First-principles data

rutile titanium dioxide, Au dopant on a Ti site, total magnetization (μB): 0 for q = +1, 1 for q = 0 / HISS (remark: one charge is never the lowest (negative U); depends on the cell's size; a lower state was found) / ΔQ in the one-dimensional configuration coordinate diagram (+1/0) 1.42 amu^½ Å / ΔR_max between charge states +1 and 0 0.16 angstrom
fluorinated monoclinic HfO2(001), with 7.6 bridging F per nm², surface Hf atom (bonded to 4 O and 2 F, and to N of the adsorbate; 0.9 Å below the adsorbate-free surface's top heavy atom; one of 2 alike) beside intact adsorbed Hf(NMe2)4, coverage 0.95 per nm² / r2SCAN on r2SCAN+rVV10 geometries (remark: one of several forms of this termination; the surface is metastable, as it has a lower form) / Hf Bader charge (ground state) 2.65 e / final-state partial charge on Hf from Bader analysis, including the charge of the core hole 2.78 e / max–min spread in initial-state Hf 4f7/2 chemical shifts among like atoms 0.28 eV
α-cristobalite SiO2(101) with a surface fluorine density of 4.9 nm⁻², etch step (*O)2SiF2 + CF3(g) → (*O)SiF2(CF3) + *O• (CF3• breaking the Si-O back bond, from the Si side; once the site has reacted with 1 HF), 1.63 nm² surface cell / r2SCAN+rVV10 / change in zero-point energy from the adsorbed reactant to the transition state -0.05 eV / ZPE correction to the transition-state energy relative to the separated reactants -0.04 eV / ZPE(adsorbed reactant state) − ZPE(separated reactants) 0.01 eV / ZPE correction to ΔE_rxn (product relative to separated reactants) -0.01 eV
bare Mo(110), band of the antisymmetric stretch of H bonded to Mo and Si (mixed with the symmetric stretch of H bonded to Mo and Si; one mode per cell) at the reacting site after the step SiH2Cl* → SiH2* + Cl* (earlier: SiH2Cl2 dissociates at its bond to Cl), 1.1 nm² cell / r2SCAN+rVV10 (remark: the product may have lower forms) / contribution of the assigned motion to the band 62 %
GaN(10-10):OH,H (one OH per top Ga, one H per top N) + 8.1 HF nm⁻², 0.99 nm² surface cell / r2SCAN+rVV10 (remark: a rebuilt layer, which a real surface needn't reach) / Q_Bader (mean) of added F bound to 1 Ga -0.79 e / mean bonded F-Ga interatomic distance, added F attached to 1 Ga 1.857 angstrom
hydrogen-terminated germanium (100)-(2×1) with one hydrogen atom at each end of every dimer, band of the bend of GeH bonded to three Ge (16 modes per cell), cell area 1.3 nm² / r2SCAN+rVV10 (remark: not checked against measurements) / out-of-plane IR intensity per cell 2.3 km/mol
α-Al2O3 (space group R-3c), Bi on Al's site, charge +2, no free-carrier scattering, averaged over directions / HSE06 (partly with r2SCAN force constants) + T-matrix and Boltzmann transport (remark: the same calculation in r2SCAN missed its lab check on dopants that give free carriers; the defect's scattering is probably a little low; may not be converged in the phonon mesh) / defect concentration at which κ_latt(300 K) is 10% below its defect-free value 1.2e+19 cm⁻³ / defect concentration at which κ_latt(300 K) is 50% below its defect-free value 2.1e+20 cm⁻³
orthorhombic molybdenum mononitride (space group Pnma), Pt dopant on a Mo site / RPBE on r2SCAN geometries (remark: not checked against measurements; the perfect host can distort, which makes this less sure) / heat of solution of platinum (references: bulk Pt and bulk Mo) 3.70 eV
free-standing (100) slab of polar orthorhombic (Pca21) ZrO2 with 6 cation layers, polar c axis, 1 × (3 O → 2 N) per 26 Å² cell on each surface / r2SCAN on r2SCAN+rVV10 geometries (remark: not checked against measurements) / absolute vacuum-level difference between the two surfaces 0.00 eV
MoP (space group P-6m2), Si on P's site, rich limits set by the pure elements or spontaneous vacancies, ignoring other compounds / DFT-r2SCAN (remark: not checked against measurements) / solution energy of Si under Mo-rich conditions, relative to bulk Si -0.61 eV / solution energy of Si under P-rich conditions, relative to bulk Si 0.80 eV
(111) facet of CaF2, reaction CaH* + F* + SiH4(g) → CaH2* + SiH3F(g) at a top Ca atom (originally bonded to 7 F), 1.52 nm² surface cell / RPBE//r2SCAN+rVV10 (remark: not checked against measurements) / reaction energy of the ligand's uptake 1.33 eV
the reaction cyclo[CH2CH2CH2CH2CH2CH2CH2CH]* → cyclo[CH2CH2CH2CH2CH2CH2CHCH]* + H* on Rh(100) / rev-vdW-DF2 / C-H bond length in the transition state (breaking bond) 1.43 angstrom / magnitude of the imaginary frequency at the transition state in the rigid-slab approximation 426 1/cm / net adsorbate charge at the transition state from Bader analysis 0.01 e / ZPE correction to Ea,fwd -0.07 eV
amorphous In-Zn-O with In:Zn = 5:1, O atom (bonded to 3 In at 2.06 to 2.20 Å), quenched structure 3, no defects / DFT-r2SCAN (remark: such values missed their lab check; a learned potential made the glass) / ¹⁷O C_Q 3.95 MHz / η (EFG) 0.37
perovskite CaTiO3 with 4 Ca replaced by Ba and 4 Ti by Zr in a supercell of 8 formula units, single SQS, zero stress, space group P1, pseudocubic axes with a ≤ b ≤ c / DFT-PBEsol (remark: not checked against measurements) / cell parameter a 3.968 angstrom / b 4.003 angstrom / cell length c 4.077 angstrom / volume per formula unit 64.76 Å^3
AuAl2 (space group Fm-3m), Zr on Al's site / RPBE on r2SCAN geometries (remark: not checked against measurements) / heat of solution of zirconium (references: bulk Zr and bulk Al) 0.61 eV
β-Ga2O3 (space group C2/m), Li on Ga's site next to interstitial Li, charge 0, spin 1/2, on the Ga site with 4 O at a mean 1.84 Å, about C1 symmetry, nucleus: Ga with 4 O at 1.81 to 1.88 Å, 1.88 Å from the atom with the most spin / DFT-HSE06 (remark: a lower, rearranged state exists; the isotropic part lacks core polarization) / smallest-magnitude principal value of the ⁶⁹Ga hyperfine tensor -76.6 MHz / ⁶⁹Ga principal hyperfine coupling constant (second largest in magnitude) -79.6 MHz / largest-magnitude principal value of the ⁶⁹Ga hyperfine tensor -81.8 MHz
AlH2(CH3)* → AlH(CH3)* + H* over the clean Al-terminated D023-ZrAl3(110) surface / rev-vdW-DF2 (remark: this method missed its lab check) / forward activation barrier from the adsorbed reactant 0.34 eV / apparent activation energy relative to the gas-phase reactant -1.87 eV
amorphous In-Ga oxide (In:Ga = 1:2), O atom (bonded to 1 In and 2 Ga at 1.82 to 2.12 Å) (the lower in coupling of 2 such), defect-free, quenched sample 6 / HSE06 on r2SCAN geometries (remark: such values missed their lab check; a learned potential made the glass) / ¹⁷O C_Q 5.22 MHz
HZO (space group Pc), W dopant on a Hf site adjacent to a Hf vacancy, polar orthorhombic phase, Hf and Zr in alternate (001) planes, charge -1, spin 1/2, about C1 symmetry, nucleus: Zr with 7 O at 2.01 to 2.28 Å, 2.15 Å from the atom with the most spin / PBEsol on HSE06 geometries (remark: this charge is never the stable one; the isotropic part is numerically unsure by about 3 MHz; the isotropic part lacks core polarization) / isotropic hyperfine parameter a for zirconium-91 10.9 MHz
tetragonal iridium oxide (space group P4_2/mnm), Ta interstitial / RPBE on r2SCAN geometries (remark: not checked against measurements) / E_sol(Ta) vs. bulk Ta 0.32 eV
zircon-type ZrSiO4, F dopant on an O site adjacent to an Y dopant on a Zr site, charge +1, spin 1/2, about C1 symmetry, nucleus: F with 1 Si at 1.66 Å, 1 Y at 2.34 Å and 1 Zr at 2.57 Å, part of the defect, 3.02 Å from the atom with the most spin / DFT-HSE06 (remark: in a test radical the isotropic part was over 25% off the all-electron value) / smallest-magnitude ¹⁹F HFC tensor principal component 5.61 MHz / principal value of A(¹⁹F) with the second-largest magnitude -6.37 MHz / largest-magnitude principal value of the ¹⁹F hyperfine tensor -7.19 MHz / core spin-polarization component of the ¹⁹F isotropic HFCC -1.66 MHz
amorphous multicomponent oxide with In, Ga and Zn cations in a mole ratio of 2:3:1, O atom (bonded to 1 In, 1 Ga and 1 Zn; 3.59 Å from the defect) at an O vacancy holding one H (charge +1; as H on metal; the missing O was bonded to 2 In and 1 Ga; nearest metals Ga at 1.9 Å, In at 1.9 Å, In at 2.5 Å, Ga at 2.9 Å and Zn at 3.0 Å) / DFT-r2SCAN (remark: not checked against measurements; a learned potential made the glass; without the cell's charged background, about 0.2 eV higher per unit of positive charge; with the core hole its sign may differ) / initial-state oxygen 1s core-electron binding energy minus its mean value in the film without defects 0.08 eV / initial-state chemical shift of the O 1s XPS binding energy from the same atom's defect-free value 0.14 eV
bare Ta(110), ordered monolayer of the phosphonic acid C11H25O4P (R-PO(OH)2 → RPO3H* + ½ H2, R = 11-hydroxyundecyl), 3.72 molecules per nm², 2 per cell / optB88-vdW on rev-vdW-DF2 geometries (remark: not checked against measurements) / energy change per molecule on reaction of the gas with the uncoated surface (negative if energy is released) -4.41 eV
threefold-coordinated Ge with a dangling bond, bonded to two Ge and one Si, near the interface of SiO2 on strain-relaxed Si0.25Ge0.75(001), 0.5 Å into the Si0.25Ge0.75 from interface 2, total charge 0, reaction: Ge• + HCl → Ge-Cl + H / DFT-HSE06 (remark: one path at one site in one model; an end point may not be fully relaxed; not checked against measurements) / energy of the separated products relative to the separated reactants 1.28 eV